DFT results

r²SCAN predicts that K$_3$Pb(HF$_2$)F$_6$ in No. 15 has a calculated minimum vertical band gap in the presence of SOC of 4.25 eV.